Compound, Space group, System, Method, Remark, Result
n = 2 Ruddlesden–Popper Sr3Ti2O7, -, "P(Ti), 1-in-8 replacement", r²SCAN, -, a-axis length 3.881 Å; c-axis length 20.25 Å; mean distance between the dopant and its 6 nearest neighbours 1.759 Å; relative change in volume per atom -1.521 %
Fe4Pt3Pd2, "C2/m, #12", -, BEEF-vdW, -, magnetic moment 1.53 μB/atom
In5Al3P7Sb, Pm, "neutral Al-on-In antisite (site 2 of 5), 32-atom cell", r²SCAN, -, mean outward NN displacement Δr around the defect -0.133 Å; maximum host-atom displacement Δr_max 0.152 Å
Ti3Pt, Pm-3n, "Ge substituting for Ti, 1 in 24", GGA-PBEsol, -, ΔE_sub -0.23 eV
Sb6STe8, -, two-dimensional structure, r²SCAN, doubtful, CBM depth below vacuum 4.42 eV
In3AsSb2, "Cm, #8", "neutral In(As) (5-fold site), 24 atoms per supercell, pure elements as reference", HSE, doubtful: it includes the strain energy of another functional's geometry, formation energy 0.30 eV
YbGa2Al2, "I4/mmm, #139", -, SevenNet-0 (machine-learned potential), -, formation energy per atom -0.39 eV atom⁻¹
Ir2ZnGa, "P4/mmm, #123", "neutral Zn(Ga), 32-site supercell", rev-vdW-DF2, -, density of states within about 0.4 eV of the Fermi energy 0.353 states/eV per atom
LiN3, R-3m, "(11-20) surface, 6.5 Å film", HSE, -, CBM depth below vacuum 1.47 eV
Zn3STe2, P63mc, "P substituting for S, 1 in 8", r²SCAN, -, a-axis length 4.136 Å; c-axis length 20.61 Å; mean distance between the dopant and its 4 nearest neighbours 2.336 Å; relative change in volume per atom -0.260 %
Hf2NbSnS8, "P2/m, #10", -, r2SCAN+SOC, -, density of states within about 0.4 eV of the Fermi energy 0.269 states/eV per atom
Ca2Pd4Ge3Si, "P-4m2, #115", "neutral Ge(Ca), 30-site supercell", BEEF-vdW, -, density of states within about 0.4 eV of the Fermi energy 0.456 states/eV per atom
Rb2HfCl6, -, "(10-11) film, about 12 Å thick ({111} on the underlying cubic axes), with Cs for the outermost Rb", HSE12, -, calculated E_g (direct) 6.001 eV
Ag3GaBi3S8, R-3m, "neutral O interstitial, 30-atom cell", GGA-PBEsol, -, density of states within about 0.4 eV of the Fermi energy 0.270 states/eV per atom
zircon-type HoVO4(100) surface, -, t_film = 7.1 Å, PBEsol+U+SOC, -, CBM depth below vacuum 4.06 eV
La2Zn2In, "P4/mbm, #127", "neutral La(i), 30 atoms per supercell, pure elements as reference", PET-OMat-S (machine-learned potential), -, formation energy 1.46 eV
Ta8Pd, I4/mmm, -, HSE, doubtful: it includes the strain energy of another functional's geometry, formation energy per atom -0.13 eV atom⁻¹
Mg2Cd4SeTe5, Pmm2, "neutral Cd vacancy (site 3 of 4), 24-atom cell, from the pure elements", r2SCAN+D3(BJ), doubtful: it includes the strain energy of another functional's geometry, formation energy 3.49 eV
Hf2CN(100) surface, "P4/nmm, #129", t_film = 8.0 Å, HSE03+SOC, -, calculated bandgap energy 0.00 eV
BeCdSe2(100) surface, "Pmn21, #31", t_film = 7.8 Å, HISS, -, calculated E_g (direct) 3.527 eV
Ga5Al3P5As3, "P1, #1", "neutral V(Ga) (site 2 of 5), 32-site supercell", DD-r2SCANH, "doubtful: a missing or small moment may come from starting with too little spin, or none", calculated ε(lowest unoccupied) − ε(highest occupied) 0.000 eV; net magnetic moment of the simulation cell (spin only) 0.000 μ_B; largest local spin magnetic moment μ_spin 0.000 μ_B
BaScTe3, "C2/m, #12", -, WC, -, calculated bandgap energy 0.89 eV
MoPt3, "I4/mmm, #139", -, PET-MAD-S 1.6 (machine-learned potential), -, V/N 15.2 Å³/atom
Ti2WCu4Al(100) surface, "P21/m, #11", t_film = 11.6 Å, r2SCAN+SOC, -, density of states within about 0.2 eV of the Fermi energy 0.825 states/eV per atom
HfZr2Ti4N7, "R3m, #160", -, PET-MAD-S 1.6 (machine-learned potential), -, elastic stiffness constant C44 180.6 GPa; Hill-averaged Poisson ratio 0.240
Ta4Ru, C2/m, -, HSE, -, density of states within about 0.4 eV of the Fermi energy 0.531 states/eV per atom
LaMnRhGe2, "I-4m2, #119", "neutral Mn(Rh), 30-site supercell", GGA-PBEsol, -, density of states within about 0.4 eV of the Fermi energy 0.631 states/eV per atom; electron spin polarization in an energy window around E_F -3.70 %; net magnetic moment of the simulation cell (spin only) 0.471 μ_B; largest local spin magnetic moment μ_spin 2.667 μ_B
TaCo3(0001) surface, "P63/mmc, #194", t_film = 8.2 Å, HSE, -, magnetic moment 0.59 μB/atom
SrCoSi, P4/nmm, -, HSE, -, calculated bandgap energy 0.00 eV
SrNi2As2O8, "R-3, #148", -, r²SCAN, -, a-axis length 4.925 Å; c-axis length 22.36 Å
CsKGeF6, "C2, #5", -, HSE, -, calculated bandgap energy 8.15 eV
La4Pt3Cu, "Pmm2, #25", "Pd(Pt) (site 3 of 3), 1-in-12 replacement", HSE, doubtful: it includes the strain energy of another functional's geometry, ΔE_sub 0.69 eV